Simulation summary

reaction (CH3)2NNH2* → N(CH3)2* + NH2* on Ru(0001) precovered with 1.3 PhEt per nm², 1.59 nm² cell, PhEt: ethylbenzene | optB88-vdW//rev-vdW-DF2 (remark: the same calculation in rev-vdW-DF2 missed its lab check on clean surfaces' barriers) | ETS − EIS, with the adsorbed reactant as initial state: 0.31 eV
the reaction cyclo[CH2CH2CH2CHCH]* → cyclo[CH2CH2CHCHCH]* + H* on Ir(100) | RPBE//rev-vdW-DF2 | ETS − EIS, with the adsorbed reactant as initial state: 0.52 eV | ETS relative to the gas-phase reactant: -0.01 eV